Simulation summary

We ran r2SCAN meta-GGA on an O atom (neighbours Zn at 1.89 Å (which has 4 O), Zn at 1.94 Å (4 O), Zn at 2.12 Å (5 O), In at 2.14 Å (5 O)) in a-InGaZnO4 cooled at a rate of 270 × 10¹² K/s (quenched, defect-free, sample ID 4) (remark: not checked against measurements; a learned potential made the glass) and found that its O 1s binding energy shift in the initial-state approximation, relative to the O mean in the pristine film is -0.34 eV.

When an O vacancy holding two H (charge +1; as H2; the missing O was bonded to 3 Ga; nearest metals Ga at 1.7 Å, Ga at 2.6 Å, Ga at 2.8 Å, Ga at 2.9 Å and Ga at 3.4 Å) in Ga-Zn-O in the amorphous phase (Ga:Zn at. ratio 5:1) is calculated with HSE06 on r²SCAN geometries (remark: not checked against measurements; a learned potential made the glass; this form is never the stable one in HSE06), the In, Ga and H hyperfine-induced ESR width (SD of the full spectrum about its centre) is 165.1 mT, the root-mean-square width of the entire electron spin resonance spectrum arising from indium, gallium and hydrogen hyperfine interactions (neglecting the nucleus that broadens it most) is 3.9 mT and the normalized participation ratio of the spin density (~170-atom cell) is 0.017.

When WOCl4 adsorbed on hydroxylated α-Al2O3(0001) with 15.3 × 10¹⁴ bridging OH per cm² (molecular adsorption, coverage 0.73 nm⁻²) is calculated with RPBE-D3//r²SCAN+rVV10 (remark: not checked against measurements; a bond of the surface opens), the adsorbate binding energy E_b (more negative = stronger binding) is -1.06 eV.

We ran r²SCAN+rVV10 on a Ga atom (bonded to 3 C, and to N of the surface) of intact adsorbed GaEt3 on β-Si3N4(0001) (6.0 NH2/nm², 6.0 NH/nm²) (0.67 nm⁻² coverage) and found that its shortest Ga–C bond is 1.99 Å, its Ga-C bond length (max) is 2.01 Å, its Ga–N bond length to the surface is 2.14 Å and its vertical position with respect to the top non-H surface atom prior to adsorption is 2.1 Å.

We ran optB88-vdW//PBE0-D3(BJ) on the gas-phase reaction CH3CHNC(CH3)NC(CH2)CH3 → CH3C(CH2)NCCH3 + CH3CHN (remark: not checked against measurements) and found that its ΔH_rxn at 298 K is 311.1 kJ mol⁻¹.

When the gas-phase reaction ScCp2(NMe2) → ScCp2 + NMe2 is calculated with CCSD(T)//PBE0-D3(BJ) (remark: not checked against measurements), the BDE at 298 K is 338.3 kJ mol⁻¹.

When a Ga atom (bonded to 4 O; to 5 O without the defect; 3.23 Å from the defect) at an O vacancy holding two H (charge 0; as two H on metals; the missing O was bonded to 1 In, 1 Ga and 2 Zn; nearest metals Zn at 2.0 Å, Zn at 2.0 Å, Ga at 2.5 Å, In at 2.8 Å and Zn at 3.1 Å) in amorphous 2:1:2 indium-gallium-zinc oxide is calculated with HSE06 on r²SCAN geometries (remark: such values missed their lab check; a learned potential made the glass; includes a lasting rearrangement of the glass), the ⁷¹Ga quadrupole coupling C_Q (eQV_zz/h) is 22.8 MHz.

We ran r²SCAN on HSE06 geometries on a nitrogen atom occupying an oxygen lattice site (N(O)) in monoclinic zirconium dioxide in P21/c, #14 (charge 0, spin 1/2, on the O site with 3 Zr at a mean 2.09 Å, about C1 symmetry, nucleus: Zr with 6 O at 2.04 to 2.27 Å and 1 N at 2.20 Å, 2.2 Å from the atom with the most spin) (remark: this charge is never the stable one; the isotropic part lacks core polarization; in a test radical the isotropic part was over 25% off the all-electron value) and found that its anisotropic component (A∥ − A_iso)/2 of the ⁹¹Zr hyperfine tensor is 0.58 MHz.

We ran PBE0-D3(BJ)//ωB97X-D3(BJ) on the gas-phase dissociative electron attachment e⁻ + GaH(OMe)2 → GaH(OMe)⁻ + OCH3 (remark: not checked against measurements) and found that its thermodynamic threshold energy at 0 K is 2.18 eV.

When gaseous Sn(SiMe3)Cl3 (name: trichloro(trimethylsilyl)tin) is calculated with ωB97M-V//ωB97X-D3(BJ), the weight of Cl-centered 3p orbitals in the vertical-ionization hole orbital is 41 %, the weight of Si-centered 3p orbitals in the vertical-ionization hole orbital is 21 %, the weight of Sn-centered 5p orbitals in the vertical-ionization hole orbital is 11 %, the weight of C-centered 2p orbitals in the vertical-ionization hole orbital is 9 %, the weight of Sn-centered 5s orbitals in the vertical-ionization hole orbital is 7 % and the weight of H-centered 1s orbitals in the vertical-ionization hole orbital is 5 %.

When the reaction Hf(NO3)4 → Hf(NO3)4* (between the inhibitors) at a full inhibitor layer of (dimethylamino)trimethylsilane (bound by SiMe3(NMe2) → SiC5H14N* + ½ H2; 1.9 per nm²) on Ru (0001), bare (1.57 nm² supercell) is calculated with rev-vdW-DF2//r²SCAN+rVV10 (remark: not checked against measurements; other bonds change too; the inhibitors move aside, over an unknown barrier), the reaction energy to the adsorbed products, relative to the separated reactants is -4.56 eV.

We ran RPBE on r²SCAN geometries on diffusion of interstitial copper in AlCTi2 in P63/mmc, #194 (remark: not checked against measurements) and found that its E_m in the (001) plane is 0.56 eV, its upper bound on the barrier to 3D long-range migration, E_m is 6.45 eV and its E_sol of Cu at the highest saddle point (μ_Cu = E_bulk) is 0.91 eV.